Simulation summary

With transition-state theory on r2SCAN-D4//PBE0-D3(BJ), we obtain for the gas-phase reaction Zr(OiPr)4 + NH3 → Zr(NH2)(OiPr)3 + iPrOH (remark: not checked against measurements; the saddle lies below the separated products; the barrier from the reactants' complex may be much higher) a log10 of the rate per molecule in s⁻¹ under 100 Pa of the co-reactant (200 °C) of -2.8, a log10 of the rate per molecule in s⁻¹ under 100 Pa of the co-reactant (300 °C) of -2.1 and a log10 of the rate per molecule in s⁻¹ under 100 Pa of the co-reactant (400 °C) of -1.7. With ωB97X-D3(BJ), we obtain for gaseous Co(NH2)(chd) (name: amido(1,3-cyclohexadiene)cobalt) (remark: a ground state's spin is unsure) a Hirshfeld charge on the Co atom of 0.24 e, a Hirshfeld charge on the amido ligand of -0.26 e, a Hirshfeld charge on the 1,3-cyclohexadiene ligand of 0.03 e, a Hirshfeld spin population on the Co atom of 2.06, a Hirshfeld spin population on the amido ligand of 0.10 and a Hirshfeld spin population on the 1,3-cyclohexadiene ligand of -0.16. With ωB97M-V//ωB97X-D3(BJ), we obtain for the gas-phase reaction Mg(NH2)⁻ → Mg + NH2⁻ (remark: not checked against measurements) a dissociation energy at 0 K of 2.14 eV. With dielectric-dependent r2SCAN hybrid on r2SCAN geometries, we obtain for N on C's site at the Si core of the basal 30° Shockley partial in SiC [P63mc] (4H polytype, Burgers vector 1/3⟨1-100⟩, line along ⟨11-20⟩, glide plane (0001), core structure: glide set, with its core atoms paired along the line, one defect per 12.3 Å of line) (remark: the same calculation in r2SCAN missed its lab check in Si) a binding energy to the dislocation (positive if they attract, charge +1) of 0.26 eV.